First-principles data

Formula, Space group, Case, Method, Density of states within about 0.2 eV of the Fermi level [states/eV per atom], Energy relative to the unstrained cell [meV/atom], "Uniaxial stress, positive in tension [GPa]"
orthorhombic Co4HfZrSi4, Cmmm, uniaxially strained by +1.5% along [010], PBE, 0.517, 2.294, 3.831